With DFT-r2SCAN, we obtain for a (0001) slab of BiTa<sub>7</sub>O<sub>19</sub> (space group P-6c2, No. 188) a surface energy of 1.56 J/m².

With DFT-r2SCAN, we obtain for a (100) slab of Zr<sub>8</sub>O<sub>15</sub> (space group P1, No. 1) (remark: may be polar) a surface energy of 1.12 J/m².

With DFT-r2SCAN, we obtain for a (100) slab of KMgPO<sub>4</sub> (space group Pna2<sub>1</sub>, No. 33) (another cut) (remark: may be polar) a surface energy of 1.16 J/m².

With r2SCAN+rVV10, we obtain for the (001) surface of Tc2Se3S (space group P-1) a surface energy of 0.18 J/m².

With DFT-r2SCAN, we obtain for a (10-1) slab of Ti<sub>2</sub>PoO<sub>6</sub> (space group C2/m, No. 12) a surface energy of 0.67 J/m².

Calculations on a (102) slab of Fe<sub>8</sub>Co<sub>3</sub>Pt (space group I4/mmm, No. 139) with DFT-r2SCAN yield a surface energy of 2.76 J/m².

With DFT-r2SCAN, we obtain for the (114) surface of CsZn2P2 (space group I4/mmm) a surface energy of 0.26 J/m².

Calculations on a (211) slab of TiAuTl (space group F-43m, No. 216) with DFT-r2SCAN (remark: may be polar) yield a surface energy of 1.17 J/m².

With DFT-r2SCAN, we obtain for a (102) slab of CuZn<sub>2</sub>GaS<sub>4</sub> (space group I-4, No. 82) a surface energy of 0.57 J/m².

With DFT-r2SCAN, we obtain for the (116) surface of PbTh2O2 (space group I4/mmm) a surface energy of 1.15 J/m².

With r2SCAN+U+rVV10, we obtain for a (110) slab of K<sub>5</sub>MnZrNbO<sub>5</sub>F<sub>6</sub> (space group P-42<sub>1</sub>m, No. 113) (remark: may be polar) a surface energy of 0.84 J/m².

With DFT-r2SCAN, we obtain for the (21-30) surface of MgZn2O3 (space group P63mc) a surface energy of 1.29 J/m².

With DFT-r2SCAN, we obtain for a (001) slab of ZnBeP<sub>2</sub>ON<sub>4</sub> (space group Cmc2<sub>1</sub>, No. 36) (remark: may be polar) a surface energy of 1.82 J/m².

Calculations on a (010) slab of InSi<sub>2</sub>P (space group Pmn2<sub>1</sub>, No. 31) with r2SCAN+rVV10 (remark: may be polar) yield a surface energy of 1.04 J/m².

With DFT-r2SCAN, we obtain for a (101) slab of HfZrAl<sub>5</sub>Si (space group Pmm2, No. 25) a surface energy of 1.66 J/m².

With DFT-r2SCAN, we obtain for a (110) slab of Cs<sub>2</sub>MoSiN<sub>4</sub> (space group F-43m, No. 216) a surface energy of 0.71 J/m².